First-principles data

We ran r2SCAN on a Ga atom (neighbours O at 1.81, 1.84 and 1.86 Å; nearest metal Ga at 2.84 Å; 1.73 Å from the defect) with the most spin in its sphere at an O vacancy (charge +1; the missing O was bonded to 3 Ga; nearest metals Ga at 1.7 Å, Ga at 1.7 Å, Ga at 1.9 Å, Ga at 3.2 Å and Zn at 3.3 Å) in amorphous gallium-zinc oxide (5:1 Ga:Zn) (remark: not checked against measurements; a learned potential made the glass; this method's Ga and In couplings were 30 to 70% too small in two measured radicals; the isotropic part lacks core polarization; this form is never the stable one in HSE06) and found that its ⁶⁹Ga isotropic hyperfine coupling constant is 1690 MHz, its principal ⁶⁹Ga hyperfine coupling constant of smallest magnitude is 1627 MHz, its ⁶⁹Ga hyperfine principal value (intermediate in magnitude) is 1628 MHz and its largest-magnitude principal component of the gallium-69 hyperfine interaction is 1815 MHz.
When a Ga atom (neighbours O at 1.89, 1.90, 1.96 and 2.30 Å; nearest metal Zn at 2.78 Å; 1.51 Å from the defect) with the most spin in its sphere at an O vacancy (charge +1; the missing O was bonded to 1 Ga and 2 Zn; nearest metals Ga at 1.5 Å, Zn at 2.0 Å, Zn at 2.0 Å, Ga at 2.9 Å and Ga at 3.0 Å) in a-InGaZnO4 cooled at a rate of 3 × 10¹² K/s is calculated with LAK on r2SCAN geometries (remark: not checked against measurements; a learned potential made the glass; the isotropic part lacks core polarization; this form is never the stable one in HSE06), the ⁶⁹Ga isotropic hyperfine coupling constant is 2027 MHz, the principal ⁶⁹Ga hyperfine coupling constant of smallest magnitude is 1957 MHz, the ⁶⁹Ga hyperfine principal value (intermediate in magnitude) is 1962 MHz and the largest-magnitude principal component of the gallium-69 hyperfine interaction is 2162 MHz.